Calculated properties

As measured, Bi2Te3 (R-3m) has a formation enthalpy of -17.9 kcal/mol, or -0.155 eV/atom (298 K, EMF). PBE+D3 gives Bi2Te3 (R-3m) a heat of formation of -0.24 eV per atom.